amorphous In₃GaZn₂O₈ with an amorphous HfO₂ overlayer, model's 36 O atoms bonded to three Hf in the amorphous HfO2 in a stack by PBEsol on HSE06 geometries (remark: atoms' shifts narrowly missed their lab check; one small model of the interface) => average O 1s binding-energy shift in the initial-state approximation, referenced to the mean of the oxygen atoms inside the amorphous HfO₂ 0.00 eV, minimum initial-state O 1s core-level shift relative to the mean line inside the amorphous HfO₂ -0.84 eV, upper end of the range of initial-state O 1s binding-energy shifts from the average line inside the a-HfO₂ 0.30 eV
a-InGaZnO (In:Ga:Zn = 3:2:1), 10 O atoms (those within 4 Å of the defect) at an O vacancy (charge +2; the missing O was bonded to 1 In and 2 Ga; nearest metals Ga at 1.7 Å, In at 2.3 Å, Ga at 2.9 Å, Ga at 3.0 Å and In at 3.5 Å) by r²SCAN (remark: not checked against measurements; a learned potential made the glass; without the cell's charged background, about 0.2 eV higher per unit of positive charge) => mean initial-state chemical shift in O 1s binding energy with respect to the same sites in the defect-free host 0.10 eV
a-InGaZnO (In:Ga:Zn = 2:1:1), 9 non-hydroxyl O atoms (those within 4 Å of the defect) at interstitial H (charge -1; as a hydroxyl; nearest metals Zn at 2.4 Å, Zn at 2.4 Å, Ga at 2.8 Å, In at 2.9 Å and Ga at 3.0 Å) by r²SCAN (remark: not checked against measurements; a learned potential made the glass; it may ionize in a larger cell; metals trap two of the electrons, and in HSE06 such forms are almost never as stable as charge +1; without the cell's charged background, about 0.2 eV higher per unit of positive charge) => mean initial-state chemical shift in O 1s binding energy with respect to the same sites in the defect-free host -0.12 eV